Calculated properties

Task: estimate the DD-PBE0 on HSE06 geometries result for Si-site Cu in 3C-SiC (3C polytype, charge +1, spin 1, about C3v symmetry, nucleus: Si with 4 C at 1.87 to 1.89 Å, 3.11 Å from the atom with the most spin, mean of 6 alike) (remark: the isotropic part lacks core polarization).
Answer: ²⁹Si isotropic hyperfine coupling constant 5.84 MHz and A_dip(²⁹Si) (A∥ = A_iso + 2A_dip) -0.77 MHz